Computed values

Crystal & Functional & Static relative permittivity & observed \\
\hline
wurtzite AlAs & PBE & 11.5 & AlAs (zincblende, F-43m): static permittivity = 10.1 (300 K) \\